HSE06 on r²SCAN geometries predicts that Te-doped Si₃Ge (P-4m2, 3.12% of Ge sites substituted, 3.8×10²⁰ cm⁻³) (chemically ordered alloy, periodic neutral impurities, r2SCAN lattice of the undoped host, spin-orbit coupling neglected) (remark: not checked against measurements) has a shift of the lowest split CBM level upon doping of -0.321 eV, a spectral weight carried by the lowest level arising from the conduction-band-edge splitting of 68 %, a doping-induced shift of the second-lowest level of the split conduction band edge of 0.191 eV and a spectral weight carried by the second-lowest level arising from the conduction-band-edge splitting of 24 %. r²SCAN on r²SCAN+rVV10 geometries predicts that Zr-doped 2H-MoSe₂ (P63/mmc) with 4.17% of Mo sites substituted (6.7×10²⁰ cm⁻³) (bulk layered material, ordered neutral dopants, lattice constants fixed at pristine r2SCAN+rVV10 values, SOC neglected) (remark: not checked against measurements) has a shift of the lowest split CBM level upon doping of -0.013 eV, a spectral weight carried by the lowest level arising from the conduction-band-edge splitting of 39 %, a doping-induced shift of the second-lowest level of the split conduction band edge of 0.053 eV, a spectral weight carried by the second-lowest level arising from the conduction-band-edge splitting of 31 %, a doping-induced shift of the third-lowest CBM sublevel of 0.111 eV and a spectral weight of the third-lowest split conduction-band-edge level of 24 %. TASK on r²SCAN geometries predicts that cubic BN (F-43m) with O/(O+N) = 1.56% (1.3×10²¹ cm⁻³) (regularly spaced neutral dopants, constrained to the pristine r2SCAN cell, no SO coupling) (remark: not checked against measurements) has a shift of the lowest split CBM level upon doping of -0.418 eV, a spectral weight carried by the lowest level arising from the conduction-band-edge splitting of 31 %, a doping-induced shift of the second-lowest level of the split conduction band edge of 0.036 eV and a spectral weight carried by the second-lowest level arising from the conduction-band-edge splitting of 67 %. r2SCAN gives 4H-SiC:Pb (P63mc, 1.56% of Si sites, [Pb] = 7.6×10²⁰ cm⁻³) (neutral dopant in a periodic supercell, hexagonal site with 4 C neighbors, undoped r2SCAN lattice parameters, 3m site symmetry, without SOC) (remark: not checked against measurements; another form is close in energy, and other methods may prefer it) a shift of the lowest split CBM level upon doping of -0.015 eV, a spectral weight carried by the lowest level arising from the conduction-band-edge splitting of 30 %, a doping-induced shift of the second-lowest level of the split conduction band edge of 0.029 eV and a spectral weight carried by the second-lowest level arising from the conduction-band-edge splitting of 62 %. TASK on r²SCAN geometries predicts that F-43m 3C-SiC with Ti impurities filling 3.12% of the C sites (N_Ti = 1.5×10²¹ cm⁻³) (periodic doping, neutral charge state, lattice vectors held at pristine r2SCAN values, 3m symmetry at the dopant, SOC off) (remark: not checked against measurements; the conduction band edge is ill-defined) has a shift of the lowest split CBM level upon doping of -0.942 eV, a spectral weight carried by the lowest level arising from the conduction-band-edge splitting of 10 %, a doping-induced shift of the second-lowest level of the split conduction band edge of -0.647 eV, a spectral weight carried by the second-lowest level arising from the conduction-band-edge splitting of 20 %, a doping-induced shift of the third-lowest CBM sublevel of 0.193 eV and a spectral weight of the third-lowest split conduction-band-edge level of 53 %. LAK on r²SCAN geometries gives GaSb (F-43m) with Te on 3.12% of the Sb sites (5.5×10²⁰ cm⁻³) (periodic array of neutral dopants, at the undoped r2SCAN+rVV10 lattice, no spin-orbit coupling) (remark: not checked against measurements) a shift of the lowest split CBM level upon doping of -0.127 eV, a spectral weight carried by the lowest level arising from the conduction-band-edge splitting of 67 %, a doping-induced shift of the second-lowest level of the split conduction band edge of 0.029 eV and a spectral weight carried by the second-lowest level arising from the conduction-band-edge splitting of 31 %. r2SCAN gives ZnTe (F-43m) with Cl on 3.12% of the Te sites (5.6×10²⁰ cm⁻³) (periodic array of neutral dopants, at the undoped r2SCAN+rVV10 lattice, no spin-orbit coupling) (remark: not checked against measurements; its carriers are neither clearly free nor bound; the conduction band edge is ill-defined) a shift of the lowest split CBM level upon doping of -0.305 eV, a spectral weight carried by the lowest level arising from the conduction-band-edge splitting of 65 %, a doping-induced shift of the second-lowest level of the split conduction band edge of 0.183 eV and a spectral weight carried by the second-lowest level arising from the conduction-band-edge splitting of 31 %. TASK on r²SCAN geometries predicts that GaAs (space group F-43m) doped with 3.4×10²⁰ cm⁻³ B occupying 1.56% of the Ga sublattice (regularly spaced neutral dopants, constrained to the pristine r2SCAN cell, no SO coupling) (remark: not checked against measurements) has a shift of the lowest split CBM level upon doping of -0.080 eV, a spectral weight carried by the lowest level arising from the conduction-band-edge splitting of 89 %, a doping-induced shift of the second-lowest level of the split conduction band edge of 0.263 eV and a spectral weight carried by the second-lowest level arising from the conduction-band-edge splitting of 9 %. r2SCAN predicts that Ge (Fd-3m) with O on 0.781% of the Ge sites (3.4×10²⁰ cm⁻³) (periodic array of neutral dopants, at the undoped r2SCAN lattice, site symmetry mm2, no spin-orbit coupling, conduction band edge taken at L) (remark: not checked against measurements; another form is close in energy, and other methods may prefer it; its carriers are neither clearly free nor bound) has a shift of the lowest split CBM level upon doping of -0.096 eV, a spectral weight carried by the lowest level arising from the conduction-band-edge splitting of 21 %, a doping-induced shift of the second-lowest level of the split conduction band edge of -0.024 eV, a spectral weight carried by the second-lowest level arising from the conduction-band-edge splitting of 10 %, a doping-induced shift of the third-lowest CBM sublevel of 0.034 eV and a spectral weight of the third-lowest split conduction-band-edge level of 25 %. LAK on r²SCAN geometries predicts that cubic SrTiO₃ (Pm-3m) with Ge/(Ge+Ti) = 12.5% (2.1×10²¹ cm⁻³) (regularly spaced neutral dopants, constrained to the pristine r2SCAN cell, no SO coupling) (remark: not checked against measurements) has a shift of the lowest split CBM level upon doping of -26.846 eV, a spectral weight carried by the lowest level arising from the conduction-band-edge splitting of 8 %, a doping-induced shift of the second-lowest level of the split conduction band edge of 0.058 eV, a spectral weight carried by the second-lowest level arising from the conduction-band-edge splitting of 68 %, a doping-induced shift of the third-lowest CBM sublevel of 0.431 eV and a spectral weight of the third-lowest split conduction-band-edge level of 22 %. r²SCAN on r²SCAN+rVV10 geometries predicts that Sn-doped 2H-MoSe₂ (P63/mmc) with 4.17% of Mo sites substituted (6.7×10²⁰ cm⁻³) (bulk layered material, ordered neutral dopants, lattice constants fixed at pristine r2SCAN+rVV10 values, SOC neglected) (remark: not checked against measurements) has a lowest majority-spin CBM sublevel shift (doped minus undoped) of -0.283 eV, a majority-spin spectral weight of the lowest CBM sublevel of 13 %, a 2nd-lowest majority-spin CBM sublevel shift (doped minus undoped) of -0.122 eV, a majority-spin spectral weight of the second-lowest split conduction-band-edge level of 14 %, a majority-spin ΔECB of the third-lowest split conduction band edge level on doping of -0.070 eV and a majority-spin spectral weight of the third-lowest level of the split bottom of the conduction band of 34 %. LAK on r²SCAN geometries gives heavily sulfur-doped AlSb (F-43m, 1.1×10²¹ dopant atoms/cm³ on 6.25% of the antimony sites) (non-SOC calculation, ordered array of charge-neutral dopants, undoped r2SCAN+rVV10 cell parameters) (remark: not checked against measurements; its carriers are neither clearly free nor bound; the conduction band edge is ill-defined) a lowest majority-spin CBM sublevel shift (doped minus undoped) of -0.210 eV, a majority-spin spectral weight of the lowest CBM sublevel of 48 %, a 2nd-lowest majority-spin CBM sublevel shift (doped minus undoped) of 0.055 eV and a majority-spin spectral weight of the second-lowest split conduction-band-edge level of 45 %. LAK on r²SCAN geometries gives hexagonal AlN (P63mc) with Sn substituting for 2.78% of the Al atoms (1.3×10²¹ cm⁻³) (regularly spaced neutral dopants, constrained to the pristine r2SCAN cell, no SO coupling) (remark: not checked against measurements; the conduction band edge is ill-defined) a shift due to doping of the lowest-lying minority-spin state of the split conduction band minimum (CBM) of -0.680 eV, a minority-spin spectral weight of the lowest CBM sublevel of 55 %, a ΔE on doping, 2nd-lowest split CBM level (minority spin) of 0.478 eV and a host CBM character of the second-lowest CBM-derived minority-spin level of 43 %.